Simulation summary

| compound | space group | system | observed | functional | result |
|---|---|---|---|---|---|
| ThPS | P4/nmm | - | - | r2SCAN+rVV10 | density 7.64 g/cm³; energy above competing phases 15 meV/atom; cohesive energy 6.11 eV/atom; states at Fermi level 0.31 per eV per atom |
| CsScCl3 | P6_3/mmc | - | - | r2SCAN | density 3.23 g/cm³; energy above competing phases 6 meV/atom; cohesive energy 4.02 eV/atom; states at Fermi level 0.12 per eV per atom |
| manganese telluride | P4_222 | - | MnTe (P63/mmc): cohesive energy = 585 kJ/mol, or 3.03 eV per atom (heats of formation); MnTe (hexagonal, P63/mmc): density = 6 g/cm³ (298 K) | r2SCAN+rVV10 | density 5.08 g/cm³; energy above competing phases 118 meV/atom; cohesive energy 3.43 eV/atom |
| Ta2O3 | R-3 | no spin | - | PBE | density 9.79 g/cm³; cohesive energy 7.50 eV/atom |
| CoMnSe2 | I-42d | - | - | r2SCAN | density 4.92 g/cm³; energy above competing phases 5 meV/atom; cohesive energy 3.87 eV/atom |
| CsRbO | P21/m | - | - | r2SCAN | density 4.53 g/cm³; energy above competing phases 24 meV/atom |
| Rb5AuP2 | R-3m | - | - | r2SCAN+rVV10 | density 4.34 g/cm³; cohesive energy 2.33 eV/atom |
| pyrite-type nickel disulfide | Pa-3 | - | density = 4.46 g/cm³ (pyrite) | PBE | density 4.60 g/cm³; energy above competing phases 54 meV/atom; cohesive energy 3.87 eV/atom; states at Fermi level 0.76 per eV per atom |